DFT results

Compound & System & Theory & Remark & Stable charge across the gap of Si [e] \\
\hline
O vacancy near the interface in Hf$_{0.5}$Zr$_{0.5}$O$_2$/SiO$_2$/Si(001) & 0.6 Å into the amorphous SiO2 from interface 2, the first interface of SiO2 with Hf0.5Zr0.5O2, at a site bonded to 2 Si & TASK & one site in one model; shallow levels aren't counted & 0.00 \\
O interstitial near the HfO$_2$–Si(001) interface & 7.8 Å into the Si from interface 2, the lower (001) face of Si against HfO2, bonded to 2 Si at charge 0 & HISS & one site in one model; shallow levels aren't counted & 0.00 \\
interstitial Si near the interface of Si4O5N2 on Si(001) & 4.4 Å into the amorphous Si4O5N2 from interface 1, bonded to 1 N + 1 O at charge +2, bonded to 1 H + 1 N + 1 O + 1 Si at charge 0 & DFT-HSE06 & one site in one model; shallow levels aren't counted; the defect moves or rebonds away from this site & 0.00 \\
Si vacancy with added 4 H near the interface of HfO2/SiO2 on Si(001) & 3.0 Å below the upper SiO$_2$/Si(001) interface (interface 1), in the Si & DFT-HSE06 & one site in one model; shallow levels aren't counted & 0.00 \\
Si dangling bond (backed by two O and one Si) with B in place of the Si near the interface of SiO2 on Si(111) & 1.4 Å into the a-SiO$_2$ from interface 1 & DFT-HSE06 & one site in one model; shallow levels aren't counted & 0.00 \\
H interstitial near the Si$_3$N$_4$–Si(111) interface & Δz = 2.4 Å into Si from interface 2, 1 Si bonded in the +1 state, 1 Si in the -1 state & HISS & one site in one model; shallow levels aren't counted & 1 \\